Computed values

When a sheet of Ge2PBr (uniaxial ε = +1.2% along the shortest lattice translation) is calculated with PET-OMat-S (machine-learned potential), the strain-induced change in total energy is 0.729 meV/atom and the σ2D (uniaxial, tensile positive) is 0.874 N/m.
We ran MACE-MPA-0 (machine-learned potential) on orthorhombic LiCrTiO4 in Imma (under biaxial strain of +0.8% in the (010) plane) and found that its strain-induced change in total energy is 0.837 meV/atom and its half-trace of the in-plane stress tensor (compression negative) is 1.562 GPa.
We ran PET-MAD-S 1.6 (machine-learned potential) on NaLi2F3 in P2/m (+1% biaxial strain in the (010) plane) and found that its strain-induced change in total energy is 0.728 meV/atom and its half-trace of the in-plane stress tensor (compression negative) is 1.222 GPa.
When marcasite-type RuSb2 (under biaxial strain of +2% in the (001) plane, other dimensions fixed) is calculated with r2SCAN, the strain-induced change in total energy is 17.74 meV/atom and the half-trace of the in-plane stress tensor (compression negative) is 6.364 GPa.